DFT results

With PBEsol, we obtain for a neutral missing C atom (next to 3 Si and 1 Ta) in C2 Si1 Ta1 (space group P63mc, hexagonal) (32-site supercell) a density of states within about 0.4 eV of the Fermi level of 0.412 states/eV per atom.
Calculations on Na4Au2CSe (space group Amm2) with PBEsol (remark: doubtful) yield a density of states within about 0.4 eV of the Fermi level of 0.065 states/eV per atom.
Calculations on Ti2Co3GeSi3 (space group Amm2) with LDA yield a density of states within about 0.4 eV of the Fermi level of 0.779 states/eV per atom.
With PBE, we obtain for a neutral missing Ga atom in Cu3 Ga1 (space group P63/mmc, hexagonal) (24-site supercell) (remark: doubtful) a density of states within about 0.4 eV of the Fermi level of 0.332 states/eV per atom.
With PBEsol, we obtain for Ga substituting for Cd (next to 6 S) in Cd4S3Te (space group R-3m) (1 in 16) a density of states within about 0.4 eV of the Fermi level of 0.152 states/eV per atom.
With r2SCAN, we obtain for CaPbGe (space group F-43m) a density of states within about 0.4 eV of the Fermi level of 0.551 states/eV per atom.
With LDA, we obtain for N-site S in C1 N1 Ti2 (space group R-3m, rhombohedral) (1 in every 7 substituted) a density of states within about 0.4 eV of the Fermi level of 0.342 states/eV per atom.
With r2SCAN, we obtain for Ge4 Si5 Sn1 (space group R3m, rhombohedral) a density of states within about 0.4 eV of the Fermi level of 0.075 states/eV per atom.
With PBE, we obtain for Sn-site Cd (next to 14 Li) in Li7 Sn2 (space group Cmmm, orthorhombic) (1 in every 8 substituted) a density of states within about 0.4 eV of the Fermi level of 0.238 states/eV per atom.
With PBE, we obtain for As-site Zn in As1 Fe4 P1 (space group P4mm, tetragonal) (doped with 12.5% zinc) (remark: not the ground state) a density of states within about 0.4 eV of the Fermi level of 0.979 states/eV per atom, a spin polarisation near the Fermi level of -58.52 %, a net spin moment of the cell of 50.22 μB and a largest spin moment on one atom of 2.393 μB.
Calculations on Sc substituting for Ta in TaSi3C4 (space group P3m1) (1 in 4) with PBE yield a density of states within about 0.4 eV of the Fermi level of 0.179 states/eV per atom.
With PBE, we obtain for Bi substituting for Ge (site 1 of 4) in Sn2Si3CGe4 (space group Imm2) (12.5% Bi) a density of states within about 0.4 eV of the Fermi level of 0.158 states/eV per atom.
Calculations on Ru-site Pd (next to 8 Al and 2 Co) in Al8 Co1 Cu1 Ru2 (space group P4/mmm, tetragonal) (1 in every 8 substituted) with PBEsol yield a density of states within about 0.4 eV of the Fermi level of 0.400 states/eV per atom.
Calculations on a neutral missing Fe atom in Fe2 Ni1 Pt1 (space group Cmmm, orthorhombic) (32-site supercell) with r2SCAN yield a density of states within about 0.4 eV of the Fermi level of 0.656 states/eV per atom, a spin polarisation near the Fermi level of -58.26 %, a net spin moment of the cell of 53.85 μB and a largest spin moment on one atom of 3.225 μB.
With r2SCAN, we obtain for Co1 Ni3 Si8 (space group Pm-3m, cubic) a density of states within about 0.4 eV of the Fermi level of 0.161 states/eV per atom.
Calculations on a neutral P-on-As antisite (site 8 of 8) in As4P (space group Cm) (30-atom cell) with PBE+D3(BJ) yield a density of states within about 0.4 eV of the Fermi level of 0.141 states/eV per atom.
With LAK, we obtain for Ag3 Mg1 (space group I4/mmm, tetragonal) a density of states within about 0.4 eV of the Fermi level of 0.260 states/eV per atom.
Calculations on Ta-site W (site 2 of 3) in Si4 Ta3 V1 (space group Pmm2, orthorhombic) (doped with 16.7% tungsten) with LDA yield a density of states within about 0.4 eV of the Fermi level of 0.478 states/eV per atom.
Calculations on a neutral B interstitial in Si2 Ta1 (space group Fddd, orthorhombic) (36-site supercell) with PBE yield a density of states within about 0.4 eV of the Fermi level of 0.325 states/eV per atom.
Calculations on Ge2 Ni5 Si1 Ti4 (space group C2, monoclinic) with PBEsol yield a density of states within about 0.4 eV of the Fermi level of 0.815 states/eV per atom.
With BLYP, we obtain for a neutral N interstitial in fcc Ti (27-site supercell) a density of states within about 0.4 eV of the Fermi level of 1.585 states/eV per atom.
Calculations on N-site C (next to 3 Hf and 3 Ti) in Hf2 N6 Nb1 Ti3 (space group C2/m, monoclinic) (doped with 16.7% carbon) with r2SCAN yield a density of states within about 0.4 eV of the Fermi level of 0.360 states/eV per atom.
Calculations on In substituting for Ge in Pd2GeSi (space group Pmn21) (12.5% In) with r2SCAN yield a density of states within about 0.4 eV of the Fermi level of 0.258 states/eV per atom.
Calculations on Heusler LuAu2In with PBEsol yield a density of states within about 0.4 eV of the Fermi level of 0.365 states/eV per atom.
With r2SCAN, we obtain for Ru-site Ag in B2 Ru1 (space group Pmmn, orthorhombic) (1 in every 16 substituted) a density of states within about 0.4 eV of the Fermi level of 0.257 states/eV per atom.
Calculations on Co-site Ru in Al2 Co1 Cu1 (space group P4/mmm, tetragonal) (doped with 12.5% ruthenium) with PBE yield a density of states within about 0.4 eV of the Fermi level of 0.383 states/eV per atom, a spin polarisation near the Fermi level of 0.35 %, a net spin moment of the cell of 3.329 μB and a largest spin moment on one atom of 0.638 μB.
With PBEsol+D3(BJ), we obtain for In2NAs (space group P3m1) a density of states within about 0.4 eV of the Fermi level of 0.148 states/eV per atom.
Calculations on Ta substituting for W in WReO6 (space group P4/mmm) (1 in 4) with PBEsol yield a density of states within about 0.4 eV of the Fermi level of 0.149 states/eV per atom.
Calculations on Sn substituting for Bi in BiVS4 (space group P-6m2) (1 in 4) with PBE+D3(BJ) yield a density of states within about 0.4 eV of the Fermi level of 0.653 states/eV per atom, a spin polarisation near the Fermi level of -9.00 %, a net spin moment of the cell of 2.128 μB and a largest spin moment on one atom of 0.625 μB.
With GFN1-xTB (tight binding), we obtain for S-site Cl in Nb1 S2 Se2 W1 (space group P-6m2, hexagonal) (1 in every 8 substituted) a density of states within about 0.4 eV of the Fermi level of 0.589 states/eV per atom.
Calculations on Fe3Ag (space group Pm-3m) with PBEsol yield a density of states within about 0.4 eV of the Fermi level of 0.983 states/eV per atom, a spin polarisation near the Fermi level of -51.96 %, a shear modulus (Hill average) of 61.90 GPa, a Young's modulus (Hill average) of 166.6 GPa, a highest zone-centre vibration of the computed cell of 278.7 cm⁻¹ and a largest spin moment on one atom of 2.506 μB.
Calculations on SiSn (space group P3m1) with r2SCAN yield a density of states within about 0.4 eV of the Fermi level of 0.138 states/eV per atom.